DFT results

Within r²SCAN+rVV10, AuNbS3 (space group P21/m) is found to have a hole density-of-states effective mass of 0.90 m₀, a Nv at room temperature of 2.1e+19 per cm³ and a ΔE(VB1–VB2) of 0.58 eV.